First-principles data

[r2SCAN+rVV10] Se1 Sn3 Te2 in Immm: optical dielectric constant (real part, 633 nm) = -12, imaginary part of the dielectric function at 633 nm = 57
[r2SCAN] Ca2 Ir1 Mg3 in P6₃/mmc: optical dielectric constant (real part, 633 nm) = -7.1, imaginary part of the dielectric function at 633 nm = 14
[r2SCAN] Ag1 Ca6 Ga2 in P4₂/mnm: optical dielectric constant (real part, 633 nm) = -11, imaginary part of the dielectric function at 633 nm = 13
[r2SCAN] La2 Pd4 Sc1 Sn3 in P4̄m2: optical dielectric constant (real part, 633 nm) = -1.5, imaginary part of the dielectric function at 633 nm = 12
[r2SCAN] Pt5Ga2Al in Pbam: optical dielectric constant (real part, 633 nm) = -6.0, imaginary part of the dielectric function at 633 nm = 26
[r2SCAN] Pd4AuS in C2/c: optical dielectric constant (real part, 633 nm) = -1.6, imaginary part of the dielectric function at 633 nm = 22
[r2SCAN] Bi2 Pd3 S2 in I2₁3: optical dielectric constant (real part, 633 nm) = -0.41, imaginary part of the dielectric function at 633 nm = 17
[r2SCAN] Ca1 P2 Pd2 in I4/mmm: optical dielectric constant (real part, 633 nm) = 3.5, imaginary part of the dielectric function at 633 nm = 13
[r2SCAN] Ag1 Al1 Sn2 Sr1 in I4̄m2: optical dielectric constant (real part, 633 nm) = 11, imaginary part of the dielectric function at 633 nm = 24
[r2SCAN] Mg5 Ti1 Zn6 in Cmmm: optical dielectric constant (real part, 633 nm) = -12, imaginary part of the dielectric function at 633 nm = 30
[r2SCAN] Au1 In1 Sc1 Zn1 in F4̄3m: optical dielectric constant (real part, 633 nm) = -7.4, imaginary part of the dielectric function at 633 nm = 21
[r2SCAN] Cu5 Ga2 Y1 in Immm: optical dielectric constant (real part, 633 nm) = -14, imaginary part of the dielectric function at 633 nm = 8.2